DFT results

AlAgCo (P3m1) was studied in DFT (PBE) (remark: doubtful), where its basal-plane ρλ equals 10.51 10⁻¹⁶ Ω m². AgInTe2 (silver indium ditelluride) (R-3m) was studied in DFT (PBEsol), where its basal-plane ρλ equals 13.29 10⁻¹⁶ Ω m² and its c-axis resistivity–mean free path product equals 13.26 10⁻¹⁶ Ω m². NbZrC2 (R-3m) (on the lattice of HfZrC2) was studied in DFT (PBE), where its basal-plane ρλ equals 12.02 10⁻¹⁶ Ω m² and its c-axis resistivity–mean free path product equals 10.30 10⁻¹⁶ Ω m². Within DFT (PBEsol), Cu2AlTi (P4mm) is found to have a basal-plane ρλ of 10.89 10⁻¹⁶ Ω m² and a c-axis resistivity–mean free path product of 8.836 10⁻¹⁶ Ω m². Within DFT (PBE), Al3Ag (P-6m2) is found to have a basal-plane ρλ of 8.066 10⁻¹⁶ Ω m² and a c-axis resistivity–mean free path product of 8.194 10⁻¹⁶ Ω m². Within DFT (PBE), AlB2-type niobium diboride (P6/mmm) is found to have a basal-plane ρλ of 6.104 10⁻¹⁶ Ω m² and a c-axis resistivity–mean free path product of 5.867 10⁻¹⁶ Ω m². Within RPBE, hexagonal close-packed elemental sodium is found to have a basal-plane ρλ of 14.10 10⁻¹⁶ Ω m² and a c-axis resistivity–mean free path product of 14.10 10⁻¹⁶ Ω m². Within DFT (PBEsol), PtCuAl (P3m1) (on the lattice of NiCuAl) is found to have a basal-plane ρλ of 7.300 10⁻¹⁶ Ω m² and a c-axis resistivity–mean free path product of 6.703 10⁻¹⁶ Ω m². ε-ZrH2 (I4/mmm) was studied in DFT (PBEsol), where its basal-plane ρλ equals 19.82 10⁻¹⁶ Ω m² and its c-axis resistivity–mean free path product equals 18.03 10⁻¹⁶ Ω m². alpha-zirconium (P6_3/mmc) was studied in DFT (PBEsol), where its basal-plane ρλ equals 14.96 10⁻¹⁶ Ω m² and its c-axis resistivity–mean free path product equals 9.375 10⁻¹⁶ Ω m². Within DFT (PBEsol), PtIr (P-3m1) is found to have a basal-plane ρλ of 4.734 10⁻¹⁶ Ω m² and a c-axis resistivity–mean free path product of 6.463 10⁻¹⁶ Ω m². Within DFT (PBEsol), AlNiCoTi (P4mm) is found to have a basal-plane ρλ of 10.40 10⁻¹⁶ Ω m² and a c-axis resistivity–mean free path product of 6.662 10⁻¹⁶ Ω m². Within DFT (PBEsol), Zr2Ag (I4/mmm) is found to have a basal-plane ρλ of 14.65 10⁻¹⁶ Ω m² and a c-axis resistivity–mean free path product of 12.34 10⁻¹⁶ Ω m². Within DFT (PBE), NbMoCN (P3m1) is found to have a basal-plane ρλ of 20.57 10⁻¹⁶ Ω m² and a c-axis resistivity–mean free path product of 22.20 10⁻¹⁶ Ω m². Al2RhTi (R-3m) was studied in DFT (PBE), where its basal-plane ρλ equals 9.204 10⁻¹⁶ Ω m² and its c-axis resistivity–mean free path product equals 8.724 10⁻¹⁶ Ω m². Within DFT (PBE), Ru3Rh (R-3m) is found to have a basal-plane ρλ of 3.772 10⁻¹⁶ Ω m² and a c-axis resistivity–mean free path product of 5.514 10⁻¹⁶ Ω m². Within DFT (PBEsol), InMg (R-3m) is found to have a basal-plane ρλ of 8.597 10⁻¹⁶ Ω m² and a c-axis resistivity–mean free path product of 10.79 10⁻¹⁶ Ω m². Within DFT (PBE), ZrAl2 (zirconium dialuminide) (P6/mmm) is found to have a basal-plane ρλ of 21.66 10⁻¹⁶ Ω m² and a c-axis resistivity–mean free path product of 7.697 10⁻¹⁶ Ω m². Sr2N (R-3m) was studied in DFT (PBE), where its basal-plane ρλ equals 26.07 10⁻¹⁶ Ω m² and its c-axis resistivity–mean free path product equals 201.0 10⁻¹⁶ Ω m². Within DFT (PBEsol), AlAg (P-6m2) is found to have a basal-plane ρλ of 12.79 10⁻¹⁶ Ω m² and a c-axis resistivity–mean free path product of 11.86 10⁻¹⁶ Ω m². Within PBE+D3(BJ), RhTe2 (rhodium ditelluride) (P-3m1) (with the lattice vectors of NiTe2) is found to have a basal-plane ρλ of 9.545 10⁻¹⁶ Ω m² and a c-axis resistivity–mean free path product of 13.97 10⁻¹⁶ Ω m². Ag2Lu (I4/mmm) was studied in DFT (PBE), where its basal-plane ρλ equals 15.86 10⁻¹⁶ Ω m² and its c-axis resistivity–mean free path product equals 17.26 10⁻¹⁶ Ω m². Within DFT (PBE), MoSiC2 (P-4m2) is found to have a basal-plane ρλ of 7.637 10⁻¹⁶ Ω m² and a c-axis resistivity–mean free path product of 9.403 10⁻¹⁶ Ω m². Within WC, MoP (molybdenum monophosphide) (P-6m2) (under 4.5 GPa pressure) is found to have a basal-plane ρλ of 12.36 10⁻¹⁶ Ω m² and a c-axis resistivity–mean free path product of 8.887 10⁻¹⁶ Ω m².